DFT results

- ErCoGa [Pnma]: r2SCAN mean Bader basin volume (Er) 16.2 Å³, mean Bader basin volume (Co) 17.2 Å³, mean Bader basin volume (Ga) 19.2 Å³
- BaV2TeO8 [C2/m]: r2SCAN mean electron mass 1.20 electron masses